Simulation summary

HSE06 gives a sheet of HfZrS2TeSe an ionization potential of 5.71 eV.